Simulation summary

* Bi$_4$Ta$_2$O$_{11}$ (P$\bar{1}$, triclinic), (101) slab, top layer 2 O (out of BiO$_2$), then Bi (out of BiO$_2$) and Bi, from the bulk band edges: HSE EA 2.2 eV
* Ca2TeO5 (C2/c), (100) surface, ending in Ca over 2 O, from the bulk band edges: HSE EA 0.9 eV
* inverse spinel MgFe$_2$O$_4$ (Imma, orthorhombic), (001) slab, top layer half a layer of Fe$_2$O$_4$, then Fe, from the bulk band edges: r2SCAN+U EA 6.0 eV
* beta-TeO$_2$ (Pbca, orthorhombic), (001) slab, top layer O, then Te, from the bulk band edges: HSE EA 3.1 eV
* Ag$_3$SbF$_{12}$ (P$\bar{1}$, triclinic), (001) slab, top layer F, then 2 F, from the bulk band edges: HSE EA 8.1 eV
* CdZnGe2As4 (I-4), (110) surface, ending in CdGeAs2 over As, from the bulk band edges: r²SCAN EA 4.7 eV
* reidite (ZrSiO$_4$) (I4$_1$/a, tetragonal), (101) slab, top layer ZrO, then O, from the bulk band edges: r²SCAN EA 1.8 eV
* Nb$_2$VO$_6$ (P4$_2$/mnm, tetragonal), (001) slab, top layer half a layer of VO$_2$, then NbO$_2$, from the bulk band edges: r²SCAN EA 3.3 eV
* InSiS$_3$ (P$\bar{3}$1m, trigonal), (2$\bar{1}$$\bar{1}$5) slab, top layer 3 S (out of In$_2$S$_6$), then Si, In$_2$S$_3$ (out of In$_2$S$_6$) and Si, from the bulk band edges: r2SCAN+rVV10 EA 4.7 eV
* Zn$_3$BeTe$_4$ (P$\bar{4}$3m, cubic), (100) slab, top layer half a layer of Zn, then 2 Te, from the bulk band edges: r2SCAN+rVV10 EA 2.8 eV
* Ag$_2$HgGeTe$_4$ (I$\bar{4}$, tetragonal), (112) slab, top layer Te, then Ag$_2$HgGe, from the bulk band edges: r2SCAN+rVV10 EA 5.7 eV
* SrCaZnSbAs (Cmc2$_1$, orthorhombic), (130) slab, top layer Ca, then Zn, from the bulk band edges: HSE EA 2.3 eV